Calculated properties

compound; symmetry; case; method; scalar surface stress ½ Tr f (positive if tensile) [N/m]
Cd2SeS; I-42d, tetragonal; (110) surface, top layer Cd2SeS, then Cd2SeS; r²SCAN+rVV10; 0.2
Sc4RuCu2Ga; R-3m, rhombohedral; (10-11) surface, top layer a half layer of Ga, then Sc; r2SCAN; 1.9
Y5Ni2Bi; I4/mcm, tetragonal; (101) surface, top layer a half layer of Y, then Y and Ni; r2SCAN; 0.6
Ca3Ag4In2; C2/m, monoclinic; (010) surface, top layer Ca3Ag4In2, then Ca3Ag4In2; r2SCAN; 0.4
Sb2Se3; C2/m, monoclinic; (201) surface, top layer Se, then Se, Sb, Sb and Se; r²SCAN+rVV10; 0.3
A15 Ta3Sb; -; (110) surface, top layer a half layer of Sb, then Ta; r2SCAN; 3.0
FeB2; Pnma; (100) surface, ending in 2 B over Fe; r2SCAN; 0.2
CaZn2As2; P-3m1, trigonal; (10-12) surface, top layer a half layer of Ca, then Zn; r2SCAN; 0.2